We ran PET-MAD-S 1.6 (machine-learned potential) on Sc<sub>3</sub>Y<sub>2</sub>N<sub>5</sub> [No. 12] (+0.75% biaxial strain in the (001) plane) and found that its energy relative to the unstrained structure is 1.730 meV atom⁻¹ and its avg. in-plane stress (+ = tension) is 2.857 GPa.